Calculated properties

r2SCAN gives Y2NiIrZn (space group Imm2) an unscreened Drude plasma energy of 3.32 eV, a lowest principal unscreened plasma frequency of 2.49 eV, a lowest volume plasmon energy Ep of 13.18 eV, a fraction of incident sunlight absorbed by an opaque specimen of 43 %, a T_lum (film thickness 10 nm) of 27 % and an energy width ΔE of the hyperbolic window of 0.00 eV.
r²SCAN+rVV10 predicts that CaLa2ScTe4 (space group P2/m) has an unscreened Drude plasma energy of 3.73 eV, a lowest principal unscreened plasma frequency of 3.48 eV, a lowest volume plasmon energy Ep of 14.52 eV, a fraction of incident sunlight absorbed by an opaque specimen of 59 %, a T_lum (film thickness 10 nm) of 80 % and an energy width ΔE of the hyperbolic window of 0.00 eV.
r2SCAN predicts that Pd6Sn2Ge (space group P-62m) has an unscreened Drude plasma energy of 4.87 eV, a lowest principal unscreened plasma frequency of 4.54 eV, a lowest volume plasmon energy Ep of 14.12 eV, a fraction of incident sunlight absorbed by an opaque specimen of 42 %, a T_lum (film thickness 10 nm) of 18 % and an energy width ΔE of the hyperbolic window of 0.00 eV.
r2SCAN predicts that Ta3AuC2 (space group P6_3/mmc) has an unscreened Drude plasma energy of 3.74 eV, a lowest volume plasmon energy Ep of 19.66 eV, a plasmonic FOM (−Re ε/Im ε) at 633 nm of 0.15, a fraction of incident sunlight absorbed by an opaque specimen of 39 %, a T_lum (film thickness 10 nm) of 20 % and an energy width ΔE of the hyperbolic window of 0.00 eV.
r2SCAN gives Mg5Au3Zn (space group P63/mcm) an unscreened Drude plasma energy of 6.53 eV, a lowest volume plasmon energy Ep of 8.96 eV, a plasmonic FOM (−Re ε/Im ε) at 633 nm of 1.8, a fraction of incident sunlight absorbed by an opaque specimen of 16 %, a T_lum (film thickness 10 nm) of 24 % and an energy width ΔE of the hyperbolic window of 0.00 eV.
r2SCAN predicts that RhIrGaAl (space group F-43m) has an unscreened Drude plasma energy of 4.81 eV, a lowest volume plasmon energy Ep of 19.99 eV, a fraction of incident sunlight absorbed by an opaque specimen of 48 %, a T_lum (film thickness 10 nm) of 31 % and an average imaginary part of the interband relative permittivity (800–2500 nm) of 22.
r²SCAN+rVV10 predicts that NaBa2O (space group Cmme) has an unscreened Drude plasma energy of 2.41 eV, a lowest principal unscreened plasma frequency of 2.11 eV, a lowest volume plasmon energy Ep of 3.09 eV, a width of the transparency window above the plasmon of 0.76 eV, a plasmonic FOM (−Re ε/Im ε) at 633 nm of 1.4 and a fraction of incident sunlight absorbed by an opaque specimen of 46 %.
r2SCAN predicts that Y2Cu2Al3 (space group C2/m) has an unscreened Drude plasma energy of 3.68 eV, a lowest principal unscreened plasma frequency of 2.94 eV, a lowest volume plasmon energy Ep of 13.97 eV, a plasmonic FOM (−Re ε/Im ε) at 633 nm of 0.17, a fraction of incident sunlight absorbed by an opaque specimen of 40 % and a T_lum (film thickness 10 nm) of 25 %.